Calculated properties

the Sn4Pt3(110) surface in C2/m (8.0 Å film) was studied in r²SCAN+SOC, where its calculated VBM–CBM gap equals 0.00 eV.